{"compound": "rhombohedral NiSbO2", "space_group": "No. 166", "method": "r2SCAN+U", "states at the Fermi level per eV per atom of its element (Ni 3d)": 0.061, "states at the Fermi level per eV per atom of its element (Sb 5s)": 0.16, "states at the Fermi level per eV per atom of its element (Sb 5p)": 0.18, "states at the Fermi level per eV per atom of its element (O 2p)": 0.18}
{"compound": "tetragonal Ca5Ag2Cd", "space_group": "No. 140", "method": "DFT (r2SCAN)", "states at the Fermi level per eV per atom of its element (Ca 3d)": 0.59, "states at the Fermi level per eV per atom of its element (Ag 4d)": 0.025, "states at the Fermi level per eV per atom of its element (Cd 4d)": 0.006}
{"compound": "tetragonal Ca4Pd", "space_group": "No. 141", "method": "DFT (r2SCAN)", "states at the Fermi level per eV per atom of its element (Ca 3d)": 0.46, "states at the Fermi level per eV per atom of its element (Pd 4d)": 0.054}
{"compound": "Ho4Sb3", "space_group": "I-43d", "method": "r2SCAN+rVV10", "states at the Fermi level per eV per atom of its element (Ho 5d)": 1.32, "states at the Fermi level per eV per atom of its element (Sb 5s)": 0.009, "states at the Fermi level per eV per atom of its element (Sb 5p)": 0.14}
{"compound": "monoclinic NaCu2MnBr6", "space_group": "No. 15", "method": "r2SCAN+U+rVV10", "states at the Fermi level per eV per atom of its element (Cu 3d)": 1.41, "states at the Fermi level per eV per atom of its element (Mn 3d)": 0.17, "states at the Fermi level per eV per atom of its element (Br 4p)": 0.38}
{"compound": "face-centered cubic gold", "method": "DFT (r2SCAN)", "states at the Fermi level per eV per atom of its element (Au 5d)": 0.085}
{"compound": "cubic PtRh5Se8", "space_group": "No. 216", "method": "DFT (r2SCAN)", "states at the Fermi level per eV per atom of its element (Pt 5d)": 0.59, "states at the Fermi level per eV per atom of its element (Rh 4d)": 0.84, "states at the Fermi level per eV per atom of its element (Se 4p)": 0.44}
{"compound": "orthorhombic ZrNiSi2", "space_group": "No. 63", "method": "DFT (r2SCAN)", "states at the Fermi level per eV per atom of its element (Zr 4d)": 0.45, "states at the Fermi level per eV per atom of its element (Ni 3d)": 0.094, "states at the Fermi level per eV per atom of its element (Si 3p)": 0.062}
{"compound": "HfZr2Ti", "space_group": "I-4m2", "method": "DFT (r2SCAN)", "states at the Fermi level per eV per atom of its element (Hf 5d)": 1.04, "states at the Fermi level per eV per atom of its element (Zr 4d)": 1.05, "states at the Fermi level per eV per atom of its element (Ti 3d)": 1.43}
{"compound": "Sc2CoNiGa", "space_group": "Imm2", "method": "DFT (r2SCAN)", "states at the Fermi level per eV per atom of its element (Sc 3d)": 0.56, "states at the Fermi level per eV per atom of its element (Co 3d)": 0.73, "states at the Fermi level per eV per atom of its element (Ni 3d)": 0.35, "states at the Fermi level per eV per atom of its element (Ga 4s)": 0.035, "states at the Fermi level per eV per atom of its element (Ga 4p)": 0.47}
{"compound": "orthorhombic NbMnCoPt", "space_group": "No. 47", "method": "DFT (r2SCAN)", "states at the Fermi level per eV per atom of its element (Nb 4d)": 0.51, "states at the Fermi level per eV per atom of its element (Mn 3d)": 0.68, "states at the Fermi level per eV per atom of its element (Co 3d)": 0.72, "states at the Fermi level per eV per atom of its element (Pt 5d)": 0.14}
{"compound": "monoclinic Mn3CoAsP3", "space_group": "No. 6", "method": "DFT (r2SCAN)", "states at the Fermi level per eV per atom of its element (Mn 3d)": 0.39, "states at the Fermi level per eV per atom of its element (Co 3d)": 0.32, "states at the Fermi level per eV per atom of its element (As 4s)": 0.010, "states at the Fermi level per eV per atom of its element (As 4p)": 0.12, "states at the Fermi level per eV per atom of its element (P 3p)": 0.080}
{"compound": "monoclinic Y6AlTe3Se2", "space_group": "No. 12", "method": "r2SCAN+rVV10", "states at the Fermi level per eV per atom of its element (Y 4d)": 0.71, "states at the Fermi level per eV per atom of its element (Al 3p)": 0.40, "states at the Fermi level per eV per atom of its element (Te 5s)": 0.005, "states at the Fermi level per eV per atom of its element (Te 5p)": 0.085, "states at the Fermi level per eV per atom of its element (Se 4p)": 0.054}
{"compound": "cubic RhAl7", "space_group": "No. 225", "method": "DFT (r2SCAN)", "states at the Fermi level per eV per atom of its element (Rh 4d)": 0.44, "states at the Fermi level per eV per atom of its element (Al 3p)": 0.23}
{"compound": "CaScMgIn", "space_group": "F-43m", "method": "DFT (r2SCAN)", "states at the Fermi level per eV per atom of its element (Ca 3d)": 0.57, "states at the Fermi level per eV per atom of its element (Sc 3d)": 1.03, "states at the Fermi level per eV per atom of its element (In 5s)": 0.004, "states at the Fermi level per eV per atom of its element (In 5p)": 0.073}
{"compound": "Y3Pt4Ga2", "space_group": "C2/m", "method": "DFT (r2SCAN)", "states at the Fermi level per eV per atom of its element (Y 4d)": 0.61, "states at the Fermi level per eV per atom of its element (Pt 5d)": 0.19, "states at the Fermi level per eV per atom of its element (Ga 4s)": 0.050, "states at the Fermi level per eV per atom of its element (Ga 4p)": 0.44}
{"compound": "orthorhombic TiGe", "space_group": "No. 63", "method": "DFT (r2SCAN)", "states at the Fermi level per eV per atom of its element (Ti 3d)": 0.77, "states at the Fermi level per eV per atom of its element (Ge 4s)": 0.007, "states at the Fermi level per eV per atom of its element (Ge 4p)": 0.085}
{"compound": "hexagonal TiNiGa", "space_group": "No. 189", "method": "DFT (r2SCAN)", "states at the Fermi level per eV per atom of its element (Ti 3d)": 0.77, "states at the Fermi level per eV per atom of its element (Ni 3d)": 0.37, "states at the Fermi level per eV per atom of its element (Ga 4s)": 0.014, "states at the Fermi level per eV per atom of its element (Ga 4p)": 0.095}
{"compound": "tetragonal Y2Pd9Cu", "space_group": "No. 123", "method": "DFT (r2SCAN)", "states at the Fermi level per eV per atom of its element (Y 4d)": 0.53, "states at the Fermi level per eV per atom of its element (Pd 4d)": 0.81, "states at the Fermi level per eV per atom of its element (Cu 3d)": 0.45}
{"compound": "tetragonal Y2ScRh5Si2", "space_group": "No. 127", "method": "DFT (r2SCAN)", "states at the Fermi level per eV per atom of its element (Y 4d)": 0.20, "states at the Fermi level per eV per atom of its element (Sc 3d)": 0.32, "states at the Fermi level per eV per atom of its element (Rh 4d)": 0.23, "states at the Fermi level per eV per atom of its element (Si 3p)": 0.14}
{"compound": "tetragonal Fe8Si", "space_group": "No. 139", "method": "DFT (r2SCAN)", "states at the Fermi level per eV per atom of its element (Fe 3d)": 0.53, "states at the Fermi level per eV per atom of its element (Si 3p)": 0.28}
{"compound": "hexagonal Th2ScB6C3", "space_group": "No. 191", "method": "DFT (r2SCAN)", "states at the Fermi level per eV per atom of its element (Th 6d)": 0.17, "states at the Fermi level per eV per atom of its element (Th 5f)": 0.26, "states at the Fermi level per eV per atom of its element (Sc 3d)": 0.49, "states at the Fermi level per eV per atom of its element (B 2p)": 0.10, "states at the Fermi level per eV per atom of its element (C 2p)": 0.19}
{"compound": "monoclinic FeIr2Pt", "space_group": "No. 10", "method": "DFT (r2SCAN)", "states at the Fermi level per eV per atom of its element (Fe 3d)": 0.60, "states at the Fermi level per eV per atom of its element (Ir 5d)": 0.77, "states at the Fermi level per eV per atom of its element (Pt 5d)": 0.46}
{"compound": "monoclinic Zr8C3N4", "space_group": "No. 12", "method": "DFT (r2SCAN)", "states at the Fermi level per eV per atom of its element (Zr 4d)": 0.25, "states at the Fermi level per eV per atom of its element (C 2p)": 0.10, "states at the Fermi level per eV per atom of its element (N 2p)": 0.055}
{"compound": "rhombohedral V2PtC", "space_group": "No. 166", "method": "DFT (r2SCAN)", "states at the Fermi level per eV per atom of its element (V 3d)": 0.80, "states at the Fermi level per eV per atom of its element (Pt 5d)": 0.38, "states at the Fermi level per eV per atom of its element (C 2p)": 0.043}
{"compound": "orthorhombic ZrRh6Ga5", "space_group": "No. 65", "method": "DFT (r2SCAN)", "states at the Fermi level per eV per atom of its element (Zr 4d)": 0.25, "states at the Fermi level per eV per atom of its element (Rh 4d)": 0.32, "states at the Fermi level per eV per atom of its element (Ga 4s)": 0.031, "states at the Fermi level per eV per atom of its element (Ga 4p)": 0.14}
{"compound": "orthorhombic Sr3MgCu3", "space_group": "No. 63", "method": "DFT (r2SCAN)", "states at the Fermi level per eV per atom of its element (Sr 4d)": 0.58, "states at the Fermi level per eV per atom of its element (Cu 3d)": 0.051}
{"compound": "Ni2AuIn", "space_group": "Fm-3m", "method": "DFT (r2SCAN)", "states at the Fermi level per eV per atom of its element (Ni 3d)": 0.73, "states at the Fermi level per eV per atom of its element (Au 5d)": 0.11, "states at the Fermi level per eV per atom of its element (In 5s)": 0.051, "states at the Fermi level per eV per atom of its element (In 5p)": 0.35}
{"compound": "orthorhombic MgNi5As3", "space_group": "No. 63", "method": "DFT (r2SCAN)", "states at the Fermi level per eV per atom of its element (Ni 3d)": 0.54, "states at the Fermi level per eV per atom of its element (As 4s)": 0.041, "states at the Fermi level per eV per atom of its element (As 4p)": 0.34}
{"compound": "NbWMo2", "space_group": "P4/mmm", "method": "DFT (r2SCAN)", "states at the Fermi level per eV per atom of its element (Nb 4d)": 0.25, "states at the Fermi level per eV per atom of its element (W 5d)": 0.26, "states at the Fermi level per eV per atom of its element (Mo 4d)": 0.43}
{"compound": "La2Mg5Ag3", "space_group": "Cmc21", "method": "DFT (r2SCAN)", "states at the Fermi level per eV per atom of its element (La 5d)": 1.69, "states at the Fermi level per eV per atom of its element (La 4f)": 0.13, "states at the Fermi level per eV per atom of its element (Ag 4d)": 0.044}
{"compound": "monoclinic AuSb2As", "space_group": "No. 8", "method": "DFT (r2SCAN)", "states at the Fermi level per eV per atom of its element (Au 5d)": 0.12, "states at the Fermi level per eV per atom of its element (Sb 5s)": 0.039, "states at the Fermi level per eV per atom of its element (Sb 5p)": 0.41, "states at the Fermi level per eV per atom of its element (As 4s)": 0.029, "states at the Fermi level per eV per atom of its element (As 4p)": 0.21}